According to r2SCAN+D3(BJ), C3H6N10Te3 in P1 (under an applied pressure of 2 GPa) has a volume of 11.8 Å³ per atom.